Computed values

Compound	Symmetry	Case	Method	Remark	Result
beta1-PdZn	-	(101) slab, outermost layer PdZn, subsurface PdZn	DFT-r2SCAN	-	vertical relaxation of surface zinc (negative towards the centre of the slab) 0.09 Å; vertical relaxation of surface palladium (negative towards the centre of the slab) -0.12 Å
tetragonal Hf3O8Zr	I-42m, tetragonal	niobium incorporated on the hafnium sublattice, position 2a, x/a = 0, y/b = 0, z/c = 0	DD-RSH-CAM	-	FWHM at 300 K of the luminescence from hole capture by a centre of charge 0 0.74 eV
cuprite Cu2O	-	nitrogen-magnesium pair (N_O–Mg_Cu)	DFT-HSE06	Mg_Cu–N_O(0) has rearranged away from the named sites	pair binding energy (> 0 is attractive) for EF = Ev + Eg/2 1.10 eV; pair binding energy (> 0 is attractive) for neutral defects 2.05 eV
tetragonal MgNb2O6	P4_2/mnm, tetragonal	(110) slab, outermost layer 2 O, subsurface O, from the bulk band edges	DFT-r2SCAN	-	conduction band minimum below the vacuum level 4.96 eV